Calculated properties

| Formula | Symmetry | Theory | Result |
|---|---|---|---|
| Pd₂As | Cmc2₁, No. 36 | r2SCAN | Pd 4d contribution to N(E_F) in states per eV per Pd atom 0.20; As 4s contribution to N(E_F) in states per eV per As atom 0.055; As 4p contribution to N(E_F) in states per eV per As atom 0.32 |
| La₂Pd₃As | Fmmm, No. 69 | r2SCAN | ε_2^inter(3 eV) 13; ε_2^inter(5 eV) 7.8 |